Compound  Symmetry  Case  Method  Remark  Result
amorphous InGaZnO4 of low density (5.53 g/cm³)  -  In atom (with a share of the trapped electrons; neighbours O at 2.17, 2.22 and 2.22 Å; nearest metal Zn at 3.07 Å; 1.48 Å from the defect) at an O vacancy with one H 2.6 Å away (charge -1; as H on metal; the missing O was bonded to 2 In and 1 Zn; the metals nearest to the vacant site are In at 1.5 Å, In at 1.9 Å, Zn at 3.3 Å, Zn at 3.4 Å and Zn at 3.5 Å)  r2SCAN  a learned potential made the glass; the structure isn't a minimum in HSE06; metals trap two of the electrons, and in HSE06 such forms are almost never as stable as charge +1  ns(defect) − ns(no defect) within the same atom's sphere 0.18
monoclinic hafnium(IV) oxide  P2₁/c, no. 14  C_O-Sr_Hf pair, most stable configuration of each charge state  r2SCAN  the supercell may bias an open shell's anisotropy; not checked against measurements  lowest principal elastic dipole moment at charge -1 and EF = Ev (positive sign: defect expands the lattice) 13.0 eV; middle of the three eigenvalues of the elastic dipole P, charge state q = -1, Fermi level pinned at the VBM, P > 0 for expansion 23.9 eV; highest principal component of the elastic dipole tensor, P_max (charge state -1, Fermi level at the valence band maximum, positive for expansion of the host) 32.2 eV
(0001)-oriented AlN with three-quarters of a monolayer of fluorine atoms, referenced to the topmost aluminum layer  -  N atom (bonded to 2 C and Si, and to Al of the surface) of intact adsorbed SiMe3(NMe2), coverage 1.00 × 10¹⁴ cm⁻²  PBEsol ΔSCF on r2SCAN+rVV10 geometries  not checked against measurements; the slab has an unscreened polarization field; a bond of the surface opens  N 1s core-level shift (CLS) from the N site with 2 C and one Si as nearest neighbors in an isolated DMATMS molecule 1.80 eV
ScN  Fm-3m  in tension along [110], other stresses relaxed  PBEsol  -  σ_true (tension, ε = 1%) 3.89 GPa; σ_true (tension, ε = 2.5%) 9.33 GPa; σ_true (tension, ε = 5%) 17.4 GPa
reaction SiH3CH3* → CH3* + SiH3* on Si-terminated NiSi2(111) precovered with 5.2 CH3 per nm²  -  1.15 nm² surface supercell  r2SCAN+rVV10//rev-vdW-DF2  not checked against measurements  ΔE of reaction with adsorbates at infinite separation -0.57 eV
monoclinic zirconium(IV) oxide  P2₁/c, no. 14  C_O-Nb_Zr pair, charge state 0, total spin 1/2, O site with CN = 4 (avg. O–Zr 2.21 Å), point group ≈ C1  HSE06  this charge is never the stable one  combined contribution of all carbon atoms to the net spin magnetisation 0.70 electrons; combined contribution of all niobium atoms to the net spin magnetisation -0.01 electrons; combined contribution of all oxygen atoms to the net spin magnetisation 0.21 electrons; combined contribution of all zirconium atoms to the net spin magnetisation 0.11 electrons
ScAl  Pm3̄m, no. 221  Ga_Al defect  r2SCAN  -  Ga Bader charge -1.52 e; Ga site moment, m(Ga) 0 μB; defect relaxation volume -1.0 Å^3; shortest Ga-Sc interatomic distance 2.89 Å; shortest Ga-Al interatomic distance 3.40 Å
hawleyite (cadmium monosulfide)  -  Mnᵢ defect, at the chemical-potential limit giving the lowest formation energy, Δμ(Mn) = -0.77 eV (elemental reference)  r2SCAN with HSE06 band edges  a lower state may be missing; not checked against measurements  formation energy (charge +2, Fermi level at VBM) -1.99 eV; formation energy for EF in the middle of the band gap 0.12 eV